P6/mmm YCo5(0001) on R-3m Sb2Te2Se(0001) was studied in r2SCAN+rVV10, where its minimum atom–atom distance between film and substrate equals 2.55 Å and its interfacial dipole energy equals 0.142 eV.